## Si:In (Fd-3m, [In] = 3.9×10²⁰ cm⁻³, 0.781% of Si sites), neutral dopants in a periodic supercell, lattice constants fixed at the undoped r2SCAN values, -43m site symmetry
r²SCAN results
remark: not checked against measurements
⟨dNN⟩ around In: 2.518 Å
off-centre displacement of indium: 0.00 Å
average nearest-neighbor distance of the replaced atom in the undoped crystal: 2.357 Å